Computed values

formula; system; functional; remark; (+3/0) charge transition level above the VBM at -1.5% hydrostatic volume change [eV]; (+3/0) charge transition level above the VBM at +1.5% hydrostatic volume change [eV]; defect level E(+3/0) − Ev, (001) biaxial strain of -2% [eV]; defect level E(+3/0) − Ev, (001) biaxial strain of +2% [eV]; (+3/0) charge transition level above the VBM at -1% strain under uniaxial stress along [100] [eV]; (+3/0) charge transition level above the VBM at +1% strain under uniaxial stress along [100] [eV]
baddeleyite-type hafnium(IV) oxide; (Ta(Hf)–N(O)) defect complex, ground-state configuration in each charge state; HSE; "the pair may not be bound; the supercell may bias an open shell's anisotropy; its two charges lie on unlike sites or axes; not checked against measurements"; 1.399; 1.441; 1.457; 1.452; 1.427; 1.405